Simulation summary

DFT-PBEsol predicts that a Ge dopant on an As site (GeAs) in Cu$_3$AsSSe$_3$ [Cm, No. 8] (1 in every 4 substituted) has an energy of substitution of -0.99 eV.
DFT-HSE06 gives the (010) surface of MoCoNi2Si5 [Imm2] (5.7 Å film) a theoretical electronic band gap of 0.00 eV.
DFT-HSE06 predicts that Cr$_2$CuC [Pmmn, No. 59] has a theoretical electronic band gap of 0.00 eV.
DFT-PBEsol gives WAgCu [I4mm, No. 107] an enthalpy of formation of 0.40 eV/atom.
HSE12s gives the ZrNb$_4$Mn$_5$ (101) surface [P4/mmm, No. 123] (thickness t = 9.0 Å) (remark: doubtful: the cells may be in different spin or electronic states, so their differences needn't come from the stated change) a magnetic moment per atom of 0.70 μ_B/atom.
r2SCAN+SOC predicts that the (010) surface of Sc6Te2Se [C2/m] (7.6 Å film) has a density of electronic states g(E) within roughly 0.2 eV on either side of the Fermi level of 0.999 states/eV per atom.
DFT-HSE06 gives the Ni$_3$In$_4$ (001) surface [C2/m, No. 12] (thickness t = 14.7 Å) a density of electronic states g(E) within roughly 0.2 eV on either side of the Fermi level of 0.401 states/eV per atom.
DFT-r2SCAN predicts that a neutral missing Pb atom (VPb) in CsPbI$_3$ [Cmcm, No. 63] (supercell of 30 atoms) has a mean radial shift ⟨Δr⟩ of the defect's first neighbours (negative if inward) of 0.065 Å and a maximum host-atom displacement of 0.304 Å.